anatase-phase TiO$_{2}$ with vanadium substituting for 4 of the titanium atoms and 1 titanium vacancy in 16 formula units, lowest arrangement found, stress-free, space group C2 / r²SCAN+rVV10 (remark: not checked against measurements) / mean bond distance around Ti: 1.942 Å / effective coordination number (ECN) of titanium: 5.9 / mean bond distance around V: 1.772 Å / effective coordination number (ECN) of vanadium: 4.2
sapphire (alumina), Ni at an interstitial site, charge -1, spin 1/2, about C1 symmetry, nucleus: Ni with 3 O at 1.97 to 2.22 Å and 4 Al at 2.18 to 2.28 Å, part of the defect and with the most spin / hybrid DFT (HSE06) (remark: transition-metal guests' couplings missed their lab check; this charge is never the stable one) / smallest-magnitude principal value of the ⁶¹Ni hyperfine tensor: -762 MHz / ⁶¹Ni principal hyperfine coupling constant of intermediate magnitude: -775 MHz / ⁶¹Ni A-tensor principal value of greatest magnitude: -817 MHz / core-electron contribution to the isotropic hyperfine constant A$_{iso}$ of nickel-61: -3.87 MHz
gaseous P(O)H2, name: dihydridooxophosphorus / binary-encounter-Bethe (BEB) theory on G0W0 levels//ωB97X-D3(BJ) (remark: not checked against measurements) / Maxwellian electron-impact ionization rate coefficient at T$_{e}$ = 2 eV: 1.1e-16 m³/s / Maxwellian electron-impact ionization rate coefficient at T$_{e}$ = 3 eV: 9.7e-16 m³/s / Maxwellian electron-impact ionization rate coefficient at T$_{e}$ = 5 eV: 6.8e-15 m³/s / Maxwellian electron-impact ionization rate coefficient at T$_{e}$ = 10 eV: 3.7e-14 m³/s
amorphous In-Zn-O with In:Zn = 1:1, In atom (bonded to 6 O; 3.60 Å from the defect) at an O vacancy (charge +2; the missing O was bonded to 2 In and 2 Zn; nearest metals In at 2.2 Å, Zn at 2.3 Å, Zn at 2.5 Å, In at 2.7 Å and Zn at 2.9 Å) / HSE06 on r²SCAN geometries (remark: such values missed their lab check, which had only other elements; a learned potential made the glass; includes a lasting rearrangement of the glass) / ¹¹⁵In quadrupolar coupling constant C_Q: -198 MHz
the reaction Ni(CH2CHCH2)(Cp)* → Ni(CH2CHCH)(Cp)* + H* on Ni-terminated δ-Ni2Si(100) (axes b < a < c) precovered with 3.8 Cl per nm², 1.05 nm² cell / optB88-vdW//rev-vdW-DF2 (remark: the same calculation in rev-vdW-DF2 missed its lab check on clean surfaces' barriers; the layer rearranges into a higher form than its reference, and a lower one may exist; the barrier may be too high, as the path starts above the reactants' lowest state) / reaction barrier measured from the adsorbed reactant: 0.49 eV
cubic rhodium in Fm-3m, random distribution of Zn on the Rh sublattice, 2.9 per 100 lattice sites / LDA on PBEsol geometries / density of states at the Fermi level: 1.2 states/(eV atom)
α-quartz silica in P3$_{2}$21, As-on-Si substitution complexed with an Al-on-Si substitution, net spin 1 μB at charge -1 and 0 μB at charge -2 / DD-r²SCAN (remark: one charge is never the lowest (negative U); the pair isn't bound at some charges) / configuration coordinate displacement ΔQ for the -1/-2 transition: 3.02 amu^½ Å / largest atomic displacement between the -1 and -2 charge states: 0.27 Å
HF$_{2}$⁻ cleavage of Si-O in Si(CH$_{2}$CH$_{2}$CF$_{3}$)(OH)$_{2}$-OSiH$_{3}$(aq), a cluster model of a low-κ film or a silane monolayer, 3 further explicit waters, etchant at 1 mol/L, associative path / PBE0-D3(BJ)/SMD//B3LYP-D4 (remark: this method missed its lab check) / ΔG(separated reactants → reactant complex) at 25 °C: 16.7 kJ mol⁻¹ / ΔG$_{TS1}$ relative to the sum of the isolated reactants (Si–F bond making, T = 25 °C): 62.5 kJ mol⁻¹ / Gibbs energy of the addition intermediate at 25 °C measured from the isolated reactants: 52.4 kJ mol⁻¹ / ΔG(separated reactants → TS2) for Si–O bond cleavage with transfer of hydrogen at 25 °C: 55.8 kJ mol⁻¹ / Gibbs free energy of the product complex relative to the separated reactants at 25 °C: 11.6 kJ mol⁻¹
gas-phase dissociation Mo(CO)5(thf)⁻ (in loosely held pieces) → Mo(CO)5⁻ + THF, thf: tetrahydrofuran / ωB97M-V//ωB97X-D3(BJ) (remark: not checked against measurements) / D(0 K): 0.26 eV
aqueous-phase scission of the titanium–oxygen bond in Ti(OH)$_{3}$-OTi(OH)$_{3}$ (a molecular model for TiO$_{2}$) by HF, 3 further explicit waters, etchant at 1 mol/L, a path on which the metal first binds the new group / ωB97M-V/C-PCM//B3LYP-D4 (remark: this method missed its lab check; the metal has fewer neighbors than in many solids, so may react far more easily than its film; the metal may hold too few waters; ωB97M-V's barriers on metals are below measured ones; forms with a further bridge, which can be much lower, were left out) / log₁₀(k$_{TST}$/s⁻¹) per bond (25 °C, [etchant] = 1 M): 3.2
amorphous In-Ga-Zn-O (In:Ga:Zn = 3:1:1), O atom (of those within 4 Å) whose 1s level changes most at an O vacancy holding one H (charge -1; with two electrons trapped on metals) / r²SCAN ΔSCF (remark: not checked against measurements; a learned potential made the glass; most sites may ionize in a larger cell; some sites aren't minima in HSE06; some sites include a lasting rearrangement of the glass; most sites are probably less stable than at charge +1) / 1σ scatter in ΔE$_{B}$(O 1s) over 30 sites: 0.50 eV
Ti diffusion along the Σ5 (001) twist grain boundary in bcc Mo / DFT (PBEsol) (remark: the same calculation in r2SCAN missed its lab check) / energy penalty for substitutional occupancy by Ti relative to its most stable state there: 0.00 eV / relative energy of the substitutional Ti–vacancy pair on Mo sites, referenced to the most stable Ti state there: 1.41 eV / interstitial or interstitialcy Ti defect energy, with the most stable Ti state there as zero: 1.99 eV
amorphous In-Zn-O with In:Zn = 1:2, O atom (bonded to 4 Zn; 3.31 Å from the defect) at interstitial H (charge -1; as H on metal; nearest metals Zn at 1.7 Å, Zn at 1.7 Å, Zn at 2.6 Å, Zn at 2.7 Å and Zn at 2.9 Å) / DFT (r2SCAN) (remark: not checked against measurements; a learned potential made the glass; usually not the lowest form at this charge; includes a lasting rearrangement of the glass; without the cell's charged background, about 0.2 eV higher per unit of positive charge; with the core hole its sign may differ) / initial-state oxygen 1s core-electron binding energy minus its mean value in the film without defects: 0.21 eV / initial-state O 1s core-level shift (CLS) from the same atom's binding energy in the pristine structure: 0.09 eV
cubic ordered Mg$_{0.75}$Cd$_{0.25}$Te in P-43m, Li-on-Mg substitution, an ordered alloy / r²SCAN+rVV10 with HSE06 band edges + a polaron self-interaction correction (remark: a charge may not be stable; such peaks were too low in GaN; this method missed its lab check on levels) / peak photon energy emitted if electron capture by the 0 charge state is radiative: 1.63 eV
rutile (titanium dioxide), O vacancy complexed with a Ga-on-Ti substitution, charge 0, spin 1/2, about C1 symmetry, nucleus: O with 3 Ti at 1.84 to 2.02 Å, 2.02 Å from the atom with the most spin / r²SCAN on HSE06 geometries (remark: the defect's images may have set the spin's place) / ¹⁷O quadrupole coupling constant: -1.25 MHz / Voronoi atomic spin population ρ: 0.011 electrons
β-Si3N4(0001) with 6.0 F and 6.0 NH per nm², reaction Si* + F* + H2O(g) → Si(OH)* + HF(g) at a top Si atom (originally bonded to 3 N and 1 F), 1.50 nm² cell / RPBE//r²SCAN+rVV10 (remark: not checked against measurements) / reaction energy for uptake of the ligand: 0.49 eV
gaseous sulfur dioxide (SO2), O atom (bonded to S; one of 2 alike), isolated molecule / all-electron r²SCAN ΔSCF on r²SCAN+rVV10 geometries / O 1s BE shift from O with 2 bonded H neighbors in H$_{2}$O vapor: -0.11 eV
rock salt AlN with Be on 8.33% of the cation sites and Ge on 8.33% of the cation sites, stress-free, one quasi-random Al40Be4Ge4N48 cell / DFT (r2SCAN) (remark: the same calculation in r2SCAN+rVV10 missed its lab check) / energy above the wurtzite phase: 428.5 meV per formula unit
vacancy on an O site with H incorporated, near the interface of Al$_{2}$O$_{3}$ on GaAs(001) with Ga termination, 0.1 Å into the amorphous Al2O3 from interface 1, the upper cation-terminated (001) face of GaAs against Al2O3 / hybrid DFT (HSE06) (remark: one site in one model; includes a wider rearrangement of the stack; a lower structure may be missing; its depth differs with its charge; not checked against measurements) / ΔE(passivation) with H$_{2}$ molecules as the source or sink of atoms, for ε$_{F}$ at midgap in GaAs (negative values exothermic): 0.25 eV
monoclinic gallium oxide, O vacancy complexed with a S-on-O substitution, on the O site with 3 Ga neighbours at a mean 1.91 Å and the O site with 3 Ga neighbours at a mean 1.87 Å, net spin 1 μB at charge +1 and 0 μB at charge 0, in a metastable form at charge +1 / r²SCAN + one-dimensional multiphonon theory with HSE06 coupling (remark: one charge is never the lowest (negative U); other routes probably dominate; such values missed their lab check badly, and real capture can be far faster) / direct nonradiative multiphonon electron capture cross section at T = 300 K, initial charge state +1: 3.2e-14 cm²
clean Sb-terminated Si(001)-(2×1), reaction N (adatom) + Sb (top layer) → N (top layer) + Sb (adatom) (incorporation of an adatom), 2.36 nm² cell / RPBE//r²SCAN+rVV10 (remark: not checked against measurements; includes a rearrangement of the surface) / incorporation energy, with negative values meaning that incorporation is favored: -2.17 eV
an O vacancy with added F near the interface of SiO2 on Si(001) (model 2), 0.8 Å into the Si from interface 1 / TASK (remark: one site in one model; shallow levels aren't counted) / thermodynamically stable charge state with the Fermi level at the Si valence band maximum: 1 e / q at E$_{F}$ = E$_{CBM}$ of Si: -1 e
single Zr adatom at a close-packed step of Ni(100) / transition-state theory on RPBE (remark: the same calculation in r2SCAN+rVV10 missed its lab check on barriers; the adatom is metastable, as it's lower once it enters or rearranges the surface) / single-path hop rate of a step-attached adatom along the step foot at 25 °C: 2.2e+07 s⁻¹ / single-path hop rate of a step-attached adatom along the step foot at 100 °C: 2.2e+08 s⁻¹ / single-path hop rate of a step-attached adatom along the step foot at 250 °C: 3.1e+09 s⁻¹ / single-path hop rate of a step-attached adatom along the step foot at 400 °C: 1.4e+10 s⁻¹
second intermediate in the aqueous cleavage of the Ge-O bond of Ge(OH)3-OSiH3 (a cluster model of SiGe's oxide) by HF, 2 further explicit waters, etchant at 1 mol/L, associative path; at this point: adduct / ωB97M-V/SMD//B3LYP-D4 / WBI(Ge–O_leaving): 0.39 / central Ge atomic charge (IAO): 1.78 e / net atomic charge of the leaving O from IAO population analysis: -0.84 e / WBI of the newly formed Ge–F bond: 0.52
ordered Hf$_{0.5}$Zr$_{0.5}$O$_{2}$ in Pc, Hf vacancy, net spin 0 μB at charge 0 and 1 μB at charge -1 / DFT (r2SCAN) (remark: the same atoms are lower as another defect; a lower electronic state was found; the host also self-traps holes; such energies were too low in their lab check) / vertical excitation energy from the VBM to the defect level, initial charge state 0: 4.38 eV
a Ge dangling bond (backed by three O) with added OH near the interface of nitrided GeO2 on Ge(001), 5.1 Å into the amorphous GeO2 from interface 1 / hybrid DFT (HSE06) (remark: one site in one model; shallow levels aren't counted; a lower structure may be missing) / q for all E$_{F}$ within the Ge band gap: 0.00 e
zinc-blende indium phosphide, S-on-P substitution complexed with a N-on-P substitution, charge +1, Cs symmetry, local vibrational mode: the 2nd highest of 3 / RPBE at r²SCAN's lattice / ω$_{harm}$ (64-site cell, 1 k-point): 432 cm-1
Ta$_{60}$C$_{15}$N$_{25}$ in the amorphous state, melt-quenched / DFT (PBEsol) (remark: a learned potential made the glass) / volumetric mass density: 14.4 g/cc
pyridine/clean GaP(110), coverage 0.80 per nm², intact / rev-vdW-DF2//r²SCAN+rVV10 (remark: the same calculation in r2SCAN+rVV10 missed its lab check) / adsorbate binding energy E$_{b}$ (more negative = stronger binding): -1.27 eV
monoclinic HfO2 in P21/c, C on O's site next to Ti on Hf's site, charge -1, spin 1/2, on the O site with 4 Hf at a mean 2.20 Å, about C1 symmetry, nucleus: Hf with 6 O at 2.03 to 2.26 Å and 1 C at 2.34 Å, 2.34 Å from the atom with the most spin / hybrid DFT (HSE06) (remark: hardly checked against measurements for such a metal; this charge is never the stable one; the isotropic part lacks core polarization) / principal component of A(¹⁷⁷Hf) with the smallest absolute value: 88.8 MHz / ¹⁷⁷Hf principal hyperfine coupling constant (middle by magnitude): 90.5 MHz / ¹⁷⁷Hf HFC principal value A$_{ii}$ (greatest in magnitude): 131 MHz
bare p(2x2) Ge(100) slab with buckled Ge–Ge dimers, band of the C-H stretch of CH3 bonded to N (the higher in wavenumber of 2 such; one mode per cell) at the reacting site after the step Hf(NEtMe)4 → Hf(NEtMe)3* + NEtMe*, 1.3 nm² cell / rev-vdW-DF2 (remark: the product may have lower forms) / ν̃_harm: 2870 cm-1
amorphous In-Ga-Zn-O (In:Ga:Zn = 2:1:3), O atom (of a hydroxyl; neighbours In at 2.12 Å (which has 5 O), Zn at 2.24 Å (5 O), In at 2.28 Å (6 O); H at 1.009 Å; 1.01 Å from the defect) at interstitial H (charge +1; as a hydroxyl; nearest metals Zn at 2.5 Å, In at 2.7 Å, In at 2.7 Å, In at 2.7 Å and Zn at 2.9 Å), 1 eV broadening, energy scale calibrated to ZnO's measured peak / r²SCAN with half a core hole (remark: not checked against measurements; a learned potential made the glass; includes a lasting rearrangement of the glass) / O K-edge XANES peak height (absolute cross section, peak 1 of 3): 0.79 Mb / cross section at the 2nd of 3 maxima in the O K-edge NEXAFS: 0.95 Mb / O K-edge XANES intensity at the top of peak 3 of 3 (as a cross section): 1.72 Mb